Calculated properties

When Ga2AlAs3 in I-4m2 (+2.4% biaxial strain in the (001) plane) is calculated with HSE06@PBE, the computed minimum direct band gap is 1.228 eV.